DFT results

1. amorphous In2O3, In atom (neighbours O at 2.09, 2.12, 2.14, 2.17 and 2.20 Å; nearest metal In at 3.09 Å; 2.15 Å from the defect) at an O vacancy (charge +2; the missing O was bonded to 3 In; nearest metals In at 2.2 Å, In at 2.6 Å, In at 2.7 Å, In at 3.4 Å and In at 3.7 Å): HSE06 ΔSCF on r2SCAN geometries (remark: not checked against measurements; a learned potential made the glass; includes a lasting rearrangement of the glass; without the cell's charged background, about 0.2 eV higher per unit of positive charge) In 3d BE shift vs. mean In BE of the defect-free film 0.75 eV
2. Sn-doped antipolar o-HfO2 (Pbca) with Sn on 6.25% of cation sites and 1.56% of O sites vacant without charge compensation, stress-free, one quasi-random Hf30Sn2O63 cell: HSE06 on r2SCAN+rVV10 geometries (remark: not checked against measurements) energy relative to the polar orthorhombic Pca2_1 phase -6.3 meV per formula unit
3. amorphous 1:3:6 indium-gallium-zinc oxide, H atom (of a hydroxyl; nearest O at 1.028 and 1.52 Å; its O has Zn at 2.04 Å (which has 5 O), Zn at 2.09 Å (4 O), In at 2.15 Å (6 O)) at interstitial H (charge +1; as a hydroxyl; nearest metals Zn at 2.5 Å, Zn at 2.7 Å, In at 2.7 Å, Zn at 2.7 Å and Ga at 2.8 Å): HSE06 on r2SCAN geometries (remark: such values missed their lab check, which had only other elements; a learned potential made the glass; includes a lasting rearrangement of the glass) nuclear quadrupole coupling constant C_Q of ²H 0.136 MHz, quadrupole asymmetry parameter η 0.08
4. non-crystalline In-Zn oxide of metal composition In:Zn = 1:2, Zn atom (bonded to 4 O; 3.79 Å from the defect) at an O vacancy (charge +2; the missing O was bonded to 4 In; nearest metals In at 2.4 Å, In at 2.4 Å, In at 2.5 Å, In at 2.7 Å and Zn at 3.0 Å): DFT-r2SCAN (remark: such values missed their lab check; a learned potential made the glass; the structure isn't a minimum in HSE06) C_Q (e²qQ/h) of ⁶⁷Zn -17.8 MHz, quadrupole asymmetry parameter η 0.51
5. bare AlN(10-10), C atom (in C4H12NSi; bonded to 3 H and Si; one of 2 alike) of reacted SiMe3(NMe2) (split into C4H12NSi (on Al and N) and CH3 (on Al)), coverage 1.08 per nm²: r2SCAN ΔSCF on r2SCAN+rVV10 geometries (remark: not checked against measurements; other products may be lower) ΔE_B(C 1s) relative to C bound to one Si and 3 H in gaseous (CH3)3SiN(CH3)2 -0.45 eV, initial-state shift ΔE_init(C 1s) relative to C bonded to 3 H and Si in a free Me3SiNMe2 molecule 0.77 eV, relaxation contribution to the C 1s XPS chemical shift (referenced to C with 3 H and one Si as bonded neighbors in TMSDMA vapor) -1.22 eV
6. amorphous In-Ga oxide (In:Ga = 1:2), O atom (neighbours Ga at 1.81 Å (which has 5 O), Ga at 1.87 Å (5 O), In at 2.05 Å (7 O)), defect-free, quenched sample 1: HSE06 ΔSCF on r2SCAN geometries (remark: not checked against measurements; a learned potential made the glass) O 1s BE shift vs. mean O BE of the defect-free film -0.24 eV
7. gaseous trimethyl(trimethylphosphine)gold (AuMe3(PMe3)), C atom (bonded to 3 H and P; one of 3 alike), isolated molecule: PBEsol ΔSCF on r2SCAN+rVV10 geometries (remark: its lab check passed, but lacked some of these elements) E_B(C 1s) (E_vac = 0, calibrated to one experimental line) 290.82 eV, ΔBE(C 1s) vs. gas-phase CH4 (reference C bonded to 4 H) -0.02 eV
8. adlayer of atomic Si on Si-terminated PtSi(011) (axes b < a < c), 1.58 nm² cell: rev-vdW-DF2 (remark: not checked against measurements; the surface itself rearranges; lies above a mixture of thinner and denser layers in rev-vdW-DF2) E_f per adsorbate at 7.6 nm⁻² (average, referenced to SiH4(g) and H2(g)) -0.14 eV
9. Mg-doped wurtzite GaN with 6.25% cation substitution and compensating N vacancies on 2.08% of N sites, stress-free, one quasi-random Ga45Mg3N47 cell: DFT-r2SCAN (remark: the same calculation in r2SCAN+rVV10 missed its lab check) ion-clamped dielectric constant perpendicular to c 5.48, high-frequency dielectric constant parallel to the c axis 5.72
10. TaF5 on α-quartz SiO2(0001) with 9.7 geminal silanols per nm², coverage 0.70 per nm², intact: r2SCAN+rVV10 (remark: this method missed its lab check; counts from the monomer, though the vapour can be largely dimers) adsorption energy E_ads (negative = exothermic) -1.25 eV
11. an O vacancy holding one H in amorphous InGaZnO4, mean over 3 sites with 1 In + 1 Ga + 2 Zn around the site: DFT-HSE06 (remark: a learned potential made the glass; not checked against measurements; the RPA puts such levels lower in energy; leaves out sites that trap nothing; some of its traps are shallow in r2SCAN, and may ionise in a larger cell) (+/-) charge transition level below the CBM -0.76 eV, +1/-1 defect level depth below the conduction band edge (positive = below E_C), after any hop to a lower-energy site in each charge state -0.76 eV
12. the gas-phase dissociative ionization e⁻ + Rh(NH2) → Rh + NH2⁺ + 2 e⁻: ωB97M-V//ωB97X-D3(BJ) (remark: not checked against measurements; a ground state's spin is unsure; an atom's spin-orbit lowering may be too small) 0 K thermochemical limit for the reaction 13.84 eV